Crystal  Space group  Case  Method  Calculated energy gap [eV]
ZrHfO4  P-4m2, tetragonal  biaxial ε∥ = -1%, (001) plane  HSE06@PBE  6.34